Computed values

We ran r2SCAN+rVV10 on CsLiS (#129) and found that its modulus of rigidity is 17.0 GPa, its elastic modulus (E) is 41.9 GPa, its lateral contraction ratio ν is 0.23, its density ρ is 3.75 g/cc, its bulk modulus B is 26.0 GPa and its universal elastic anisotropy (A_U) is 0.70. When TiNb (P21/m) is calculated with DFT (r2SCAN), the resistivity × MFP, worst axis is 13.9 ×10⁻¹⁶ Ω m².